- molybdenum mononitride (space group P63/mmc), substitutional antimony impurity at the molybdenum site (Sb_Mo) (site 2 of 2), sublattice concentration 1/16: LDA substitution energy 4.7 eV
- Cd3Hg3S5Se (space group P3m1), substitutional gallium impurity at the mercury site (Ga_Hg) (site 2 of 3), sublattice concentration 1/9: LDA (remark: doubtful: it includes the strain energy of another functional's geometry) substitution energy -0.4 eV
- W2MoSi6 (space group Fmmm), As substituting for Si (next to 1 Mo, 5 Si and 4 W), 1 in 18: PBEsol (remark: doubtful) substitution energy 1.3 eV
- TaW3S8 (space group Pmm2), substitutional indium impurity at the tungsten site (In_W) (site 3 of 3), sublattice concentration 1/6: rev-vdW-DF2 substitution energy 5.0 eV
- SnSi2C3 (space group Imm2), substitutional nitrogen impurity at the carbon site (N_C) (4-fold site), sublattice concentration 1/15: LDA (remark: doubtful: it includes the strain energy of another functional's geometry) substitution energy -1.4 eV
- Hf2ZrTiO8 (space group C222), substitutional nitrogen impurity at the oxygen site (N_O) (next to 1 Hf, 1 Ti and 1 Zr), sublattice concentration 1/32: SevenNet-0 (machine-learned potential) substitution energy 4.8 eV
- Ge2SiN4 (space group P21/m), substitutional aluminum impurity at the germanium site (Al_Ge) (site 2 of 2), sublattice concentration 1/8: PBEsol+D3(BJ) (remark: doubtful: it includes the strain energy of another functional's geometry) substitution energy -1.2 eV
- ThSiS (space group I4/mmm), substitutional oxygen impurity at the sulfur site (O_S), sublattice concentration 1/10: SevenNet-l3i5 (machine-learned potential) substitution energy -1.2 eV
- CsRbSb2O6 (space group Fm-3m), substitutional strontium impurity at the rubidium site (Sr_Rb), sublattice concentration 1/4: r2SCAN substitution energy -5.2 eV
- Nb4AsP3 (space group Cc), substitutional selenium impurity at the phosphorus site (Se_P) (site 2 of 3), sublattice concentration 1/12: PW91 (remark: doubtful: it includes the strain energy of another functional's geometry) substitution energy 0.6 eV
- CdZnS2 (space group P-4m2), substitutional gold impurity at the cadmium site (Au_Cd), sublattice concentration 1/8: PBE substitution energy 2.3 eV
- HfZr3Si4S4 (space group I4mm), substitutional chlorine impurity at the sulfur site (Cl_S) (next to 5 Zr), sublattice concentration 1/8: PET-OMat-S (machine-learned potential) substitution energy 0.5 eV
- IrCoCuAl3 (space group P4mm), substitutional cadmium impurity at the aluminum site (Cd_Al) (next to 4 Cu and 4 Ir), sublattice concentration 1/12: MACE-MPA-0 (machine-learned potential) substitution energy 1.7 eV
- rock-salt ZrN (space group Fm-3m), S substituting for N, 1 in 16: revTPSS (remark: doubtful: it includes the strain energy of another functional's geometry) substitution energy 2.2 eV
- ZrTa2C3 (space group P-3m1), V substituting for Zr, 1 in 4: SevenNet-0 (machine-learned potential) substitution energy 1.9 eV
- RbLaS2 (space group R-3m), substitutional lutetium impurity at the lanthanum site (Lu_La), sublattice concentration 1/7: rev-vdW-DF2 (remark: doubtful: it includes the strain energy of another functional's geometry) substitution energy 0.3 eV
- MoSiC2 (space group P63mc), substitutional gallium impurity at the silicon site (Ga_Si), sublattice concentration 1/8: PBEsol (remark: doubtful: it includes the strain energy of another functional's geometry) substitution energy 1.2 eV
- B2NAs (space group P-4m2), Te substituting for As, 1 in 8: PET-OMat-S (machine-learned potential) substitution energy 3.2 eV
- Sc2LaAlO6 (space group R3), substitutional tin impurity at the aluminum site (Sn_Al), sublattice concentration 1/4: WC (remark: doubtful: it includes the strain energy of another functional's geometry) substitution energy 4.4 eV
- MoTaS2Se2 (space group P3m1), substitutional antimony impurity at the sulfur site (Sb_S) (next to 3 Ta), sublattice concentration 1/8: PBE+D3(BJ) substitution energy 2.5 eV
- cadmium tin diarsenide (space group R-3m), substitutional aluminum impurity at the cadmium site (Al_Cd), sublattice concentration 1/7: RPBE (remark: doubtful: it includes the strain energy of another functional's geometry) substitution energy -0.5 eV
- In5AlAs6 (space group P1), substitutional phosphorus impurity at the arsenic site (P_As) (site 4 of 6), sublattice concentration 1/12: r²SCAN+SOC (remark: doubtful: it includes the strain energy of another functional's geometry) substitution energy 0.0 eV
- Fe7Co (space group Im-3m), substitutional gold impurity at the cobalt site (Au_Co), sublattice concentration 1/4: MACE-MPA-0 (machine-learned potential) substitution energy 1.1 eV
- Al3InGa2P3As3 (space group Cm), Si substituting for P (site 1 of 2), 1 in 9: PET-OMAD-S+D3(BJ) (machine-learned potential) substitution energy 1.6 eV